Calculated properties

* Fe (space group Im-3m), Si_Fe at the 1/2⟨111⟩ edge dislocation, Burgers vector 1/2⟨111⟩, line along ⟨112⟩, glide plane (110), one defect per 7.0 Å of line: RPBE (remark: functionals differ widely in iron) Hirshfeld moment of Si (in the bulk) 0.10 μB